| formula | system | theory | QTAIM atomic charge of Si in the ground state [e] | Δq$_{Bader}$(Si) relative to the pristine bulk [e] |
|---|---|---|---|---|
| β-silicon nitride | P on the Si site complexed with O on the N site, charge 0, on the N site with 3 Si at 1.73 Å, atom: Si with 1 O at 1.64 Å and 3 N at 1.73 Å, 1.6 Å from the defect | DFT (r2SCAN) | 3.12 | 0.04 |